DFT results

Calculations on orthorhombic Nb<sub>12</sub>AuGa<sub>3</sub> (Pmmm) with DFT (r2SCAN) yield a bulk resistivity times mean free path along the axis where the product is largest of 15.7 ×10⁻¹⁶ Ω m² and a current spin polarisation P of -5 %.
With DFT (r2SCAN), we obtain for orthorhombic Ba<sub>2</sub>IrPdIn<sub>4</sub> (Amm2) a bulk resistivity times mean free path along the axis where the product is largest of 24.5 ×10⁻¹⁶ Ω m².